Compound  Symmetry  Functional  Shear modulus μ [GPa]  Modulus of elasticity [GPa]
KTlSbF5  Cmcm  r²SCAN  11  27
monoclinic Sr2VCl6  P2_1/c  r²SCAN  14  37
orthorhombic GaS  Pnnm  r²SCAN  20  50
cubic PtN2  Pa-3  r²SCAN  205  506
tetragonal ordered AgIn0.5Ga0.5Te2  I-4  r²SCAN+rVV10  15  41
cubic La4Rh7Bi6  Im-3m  r²SCAN  42  110
monoclinic Mg6Se5S  C2/m  r²SCAN+rVV10  49  120
monoclinic ordered TiGe0.25Si0.75  P2_1/m  PBEsol  99  243
monoclinic K3NpO4(O2)  P2_1/c  r²SCAN  11  30
Sr3CuAu2  Pnma  r²SCAN+rVV10  18  47
orthorhombic MgRh2Ir  Imm2  r²SCAN  105  273
tetragonal BaAc5Te8  I-4  r²SCAN+rVV10  24  62
hexagonal Co2AsTe2  P6_3/mmc  r²SCAN+rVV10  30  77
monoclinic Er3Rh7P4  C2/m  r²SCAN  82  213
monoclinic Sc5GeS5  C2/m  r²SCAN  58  142
monoclinic Mo3I8  P2_1/c  r²SCAN+rVV10  7  18
monoclinic AgGe3Te4  Pm  r²SCAN+rVV10  18  47
tetragonal NbAu3  P4/mmm  r²SCAN  40  112
orthorhombic Ba3Pt4Sb4  Immm  r²SCAN+rVV10  29  78
trigonal TiTaAlC  P-3m1  r²SCAN  128  309
sulvanite (Cu3VS4)  -  r²SCAN  28  70
BaPd2Au3  P6/mmm  r²SCAN  40  106
hexagonal Tb3Mn2C6  P6_3/m  r²SCAN  66  171
rhombohedral NiCo8Rh15S32  R-3m  r²SCAN  48  124